DFT results

* δ′-SrSiO3 in P21/c, In substituting for Si (site 1 of 2), 1 in 8: optB88-vdW net spin moment of the cell 1.008 μB, largest spin moment on one atom 0.515 μB
* orthorhombic B5PAs2Sb2 in Imm2: MS-PBEl hole mass (harmonic mean over directions) 0.243 m_e
* hexagonal ScZn2 in P63/mmc, In-on-Zn substitution (6-fold site), 1 in 24: AM05 (remark: doubtful: it includes the strain energy of another functional's geometry) substitution energy 0.09 eV
* tetragonal Zr5Ag in P4/mmm, neutral vacancy on the Zr sublattice (site 1 of 3), 24-atom cell, Ag-rich: PET-MAD-S 1.6 (machine-learned potential) formation energy 1.79 eV
* rhombohedral Ca2Pd3Zn in R-3m, Sr-on-Ca substitution, 1 in 8: vdW-DF3-opt1 density of states within about 0.4 eV of the Fermi level 0.343 states/eV per atom
* rhombohedral BaSrPtGe in R3m, Ga-on-Ge substitution, 1 in 7: r²SCAN (remark: doubtful: the k-mesh, or the interpolation on it, may be too coarse) lattice constant a 4.446 Å, lattice constant c 25.55 Å, mean distance from the doped site to its 3 nearest neighbours 2.540 Å, change in volume per atom -0.540 %
* tetragonal Ga4SnSb2Te in I-42m: r²SCAN lattice constant a 6.170 Å, lattice constant c 12.35 Å
* WO3 in P-421m, neutral W vacancy, 32-atom cell, W-rich: GGA-PBEsol formation energy 12.70 eV